DFT results

formula & space group & system & theory & remark & E$_{surf}$ [J m⁻²] \\
\hline
HfTiNi2Si2 & Pmn21 & (100) surface, 7.4 Å film & SevenNet-0 (machine-learned potential) & - & 1.9 \\
B$_5$P$_2$AsSb$_2$ & R3m, rhombohedral & (11$\bar{2}$0) face, 5.2 Å film & HSE06 hybrid DFT & doubtful: it includes the strain energy of another functional's geometry & 1.4 \\
AgCu & P4/nmm, tetragonal & (100) face, 4.3 Å film & vdW-DF-C09 & doubtful: it includes the strain energy of another functional's geometry & 1.8 \\
La2RhPtP2 & P-6m2 & (11-20) surface, 8.3 Å film & r2SCAN+D3(BJ) & - & 1.7 \\
Ta$_2$NbRu & Fm$\bar{3}$m, cubic & (110) face, 13.5 Å film & r2SCAN+SOC & - & 2.7 \\
ordered ZnS$_{0.25}$Se$_{0.75}$ & Cm, monoclinic & (010) face, 5.9 Å film & HSE06 hybrid DFT & - & 0.4 \\
IrPtGe$_2$ & P2$_1$/m, monoclinic & (001) face, 12.4 Å film & r2SCAN meta-GGA & - & 1.6 \\
Ca$_2$LaSbO$_6$ & P2$_1$/c, monoclinic & (001) face, 12.3 Å film & PBEsol+D3 & doubtful: it includes the strain energy of another functional's geometry & 1.7 \\